DFT results

C3H6MoN2O6 [P2_1/m] was studied in r²SCAN+rVV10, where its a equals 7.301 Å, its unit-cell edge length b equals 6.638 Å, its unit-cell edge length c equals 8.388 Å, its density ρ equals 2.336 g cm⁻³, its average nearest-neighbor distance equals 1.219 Å and its conventional unit cell angle β equals 113.6 degrees.
Within r²SCAN+rVV10, HfMoSe3Te [Pm] is found to have a density ρ of 7.127 g cm⁻³, an average nearest-neighbor distance of 2.636 Å, an a of 6.297 Å, a unit-cell edge length b of 3.755 Å, a unit-cell edge length c of 12.59 Å and a conventional unit cell angle β of 90.41 degrees.